{"compound": "AlBN2", "system": "(11-20) film, about 7 Å thick ({110} on the underlying cubic axes)", "method": "PBEsol", "calculated band-gap energy [eV]": 1.98}